Formula, Symmetry, Method, Remark, E_form [eV atom⁻¹]
Au3AlSbBi, "P2_1/m, #11", TM, doubtful: it includes the strain energy of another functional's geometry, -0.06